We ran r²SCAN on Ti substituting for Nb (8-fold site) in NaNb3O8 [Ibam] (1 in 6) (remark: doubtful: the moment doesn't fit the electron count, so bands are partly filled on this k-mesh) and found that its total spin moment ms of the cell is 0.720 Bohr magnetons and its maximum local spin moment is 0.076 Bohr magnetons.
When orthorhombic RbAgO2 [Pmmm] is calculated with r²SCAN, the theoretical bandgap is 1.01 eV.
When cubic Y2IrNi [Fm-3m] is calculated with r²SCAN, the unit cell dimension a is 6.794 Å.
When the point defect Sc_Hf (next to 6 Au and 4 Rh) in tetragonal Hf2RhAu3 [P4mm] (1-in-8 replacement) is calculated with HISS, the electronic DOS in a window of about ±0.4 eV centered on the Fermi energy is 0.299 states/eV per atom.
We ran HSE06 on the (11-20) facet of rhombohedral CaMgAu4In2 [R-3m] (t_film = 4.8 Å) (remark: doubtful) and found that its work function Φ is 3.68 eV.
When orthorhombic HfPtSi2 [Pmn2_1] is calculated with PET-OMat-S (machine-learned potential), the V/N is 15.7 Å3/atom.
We ran HSE06 on the (10-10) facet of rhombohedral NiRhF6 [R-3] (t_film = 4.3 Å) and found that its maximum local spin moment is 1.857 Bohr magnetons.
When the point defect Mn_Cr in trigonal Zr3CrAl2C2 [P3m1] (1-in-4 replacement) is calculated with HSE03, the electronic DOS in a window of about ±0.4 eV centered on the Fermi energy is 0.303 states/eV per atom, the spin polarization ratio near the Fermi energy is 6.15 %, the total spin moment ms of the cell is 8.816 Bohr magnetons and the maximum local spin moment is 3.490 Bohr magnetons.
We ran MACE-MPA-0 (machine-learned potential) on the (100) facet of tetragonal MnFeAl2 [I-4m2] (t_film = 7.2 Å) and found that its surface energy σ is 1.90 J/m^2.
We ran HSE12 on a neutral Si vacancy (site 1 of 2) in LuSi2NbO8 [I-4] (60-atom cell) and found that its theoretical largest energy gap near the Fermi level is 3.255 eV, its theoretical electronic gap between occupied and empty levels is 3.255 eV, its total spin moment ms of the cell is 4 Bohr magnetons and its maximum local spin moment is 0.778 Bohr magnetons.
We ran GGA-PBEsol on Pb substituting for Mg in Mg2SiO4 [Fd-3m] (1 in 8) and found that its substitutional energy is 6.51 eV.
We ran r2SCAN+D3(BJ) on the point defect Bi_Se (site 2 of 2) in hexagonal NbSe2 [P6_3/mmc] (1-in-32 replacement) (remark: doubtful: the cells may differ in a second way, such as a distortion that only some of them made, so their differences needn't come from the stated change) and found that its electronic DOS in a window of about ±0.4 eV centered on the Fermi energy is 0.595 states/eV per atom.
We ran r²SCAN on CsLiZrF6 [P312] and found that its V/N is 18.5 Å3/atom.
We ran GGA-PBEsol on the (100) facet of barite-type KBF4 (t_film = 8.6 Å) and found that its surface energy σ is 0.19 J/m^2.
When the point defect Se_Te^{×} (site 1 of 3) in a sheet of InGa5Te3Se3 (36-site supercell) is calculated with LDA, the CBM depth below vacuum is 3.75 eV.
We ran r2SCAN+rVV10 on the (110) facet of tetragonal VN [I4_1md] (t_film = 7.5 Å) and found that its CBM depth below vacuum is 3.08 eV.